Within rMS-RPBEl, LaBi2O4Br (P4/mmm) is found to have a mean atomic volume of 19.1 Å³/atom.
NbCu2Zn3 (P4/mmm) was studied in r²SCAN+rVV10, where its mean atomic volume equals 13.4 Å³/atom.
Within GGA-PBEsol, Fe2Ga3 (P-3m1) is found to have a mean atomic volume of 14.2 Å³/atom.
YZr2Au (P4mm) was studied in GGA-PBEsol, where its mean atomic volume equals 22.6 Å³/atom.